Computed values

tribarium silicate (Ba3SiO5) [I4/mcm, no. 140], Te_Si defect, 1 in 4 by r2SCAN+D4 => substitution energy 7.4 eV
Te2As2S [R-3m] by PET-OMat-S+D3(BJ) (machine-learned potential) => bulk modulus 47 GPa
ThCuAsO [P4/nmm], (100) surface, 5.9 Å film by GGA-PBEsol => work function 3.4 eV
CaAu6Zn6 [P6/mmm, no. 191], V_Zn^× defect, 39-atom cell, from the pure elements by SG4 (remark: doubtful: it includes the strain energy of another functional's geometry) => formation energy 1.1 eV
CsSmS2 [R-3m, no. 166], (11-20) face, 6.2 Å film by GGA-PBEsol => theoretical band gap 0.0 eV
TiNi5 [Cmmm, no. 65] by HSE => theoretical band gap 0.0 eV
Ra2ZrO4 [I4/mmm, no. 139], (100) face, 10.5 Å film by r2SCAN+rVV10 => surface energy 1.1 J/m²
Cs2AuCdO [P-1], neutral Cs vacancy (3-fold site), 30-atom cell by optB88-vdW => density of states within about 0.4 eV of the Fermi level 0.165 states/eV per atom
Ag2Sn [C2/m, no. 12], Si_Sn defect, 1 in 12 by HSE => density of states within about 0.4 eV of the Fermi level 0.284 states/eV per atom
WRh5 [P-62m, no. 189], Rh_W^× defect, 36-atom cell by SCAN => density of states within about 0.4 eV of the Fermi level 1.065 states/eV per atom
CrPdAg2 [P4/mmm, no. 123] by optB86b-vdW => magnetic moment 1.1 μB per atom
Hf2PdSi2 [C2/m] by AM05 => density of states within about 0.2 eV of the Fermi level 0.400 states/eV per atom
Ca3MgO4 [P4/mmm, no. 123], Mg_Ca^× defect (site 2 of 2), 32-atom cell by r²SCAN => mean outward shift of the defect site's first shell of neighbours -0.094 Å, largest shift of a host atom 0.123 Å
Bi2In3SbTe9 [Cm], sheet, 2 layers by HSE06+D3 => theoretical band gap 0.5 eV
BaPd2SnSb [P21/m, no. 11], (010) face, 7.0 Å film by HSE (remark: doubtful: it includes the strain energy of another functional's geometry) => surface energy 0.8 J/m²
KAlC2O6 [R-3, no. 148] by GGA-PBEsol => bulk modulus 65 GPa
YNi4Zn8 [C2/m, no. 12], N_i^× defect, 26-atom cell by r2SCAN+rVV10 => density of states within about 0.4 eV of the Fermi level 0.411 states/eV per atom
ordered Cd0.4Zn0.6S0.4Se0.6 [Imm2, no. 44], (100) face, 4.0 Å film by HSE => ionization energy 6.2 eV
ordered ZnGe0.5Si0.5N2 [I-42m, no. 121] by GW (G₀W₀@r2SCAN) => theoretical widest gap near the Fermi level 3.341 eV, theoretical gap between filled and empty levels 3.341 eV
1T-silicon ditelluride [P-3m1, no. 164], Bi_Te defect, 1 in 36 by HSE06+D3(BJ) (remark: doubtful) => density of states within about 0.4 eV of the Fermi level 0.295 states/eV per atom
K2HOBr [P21/m], (100) surface, 19.0 Å film by GGA-PBEsol => electron affinity 1.1 eV
ordered GaP0.25Sb0.75 [R3m, no. 160], In_Ga defect (site 1 of 4), 1 in 16 by r²SCAN => lattice constant a 4.244 Å, lattice constant c 41.58 Å, mean distance from the doped site to its 4 nearest neighbours 2.682 Å, change in volume per atom 1.462 %
HfPd5Cu2 [C2/m] by r²SCAN => lattice constant a 5.724 Å, lattice constant b 5.724 Å, lattice constant c 7.649 Å
AlGa3NPAs2 [Cm, no. 8] by GFN1-xTB (tight binding) => transverse speed of sound in a polycrystal 2.823 km/s, elastic Debye temperature 345.8 K